crystal	symmetry	case	functional	density of states N(E) averaged over approximately EF ± 0.2 eV [states/eV per atom]	elastic strain energy [meV per atom]	applied uniaxial stress (σ > 0 for tension) [GPa]
Ga2Cu3Pt2	R3m	+1.5% uniaxial strain along [0001]	r²SCAN	0.382	1.817	2.950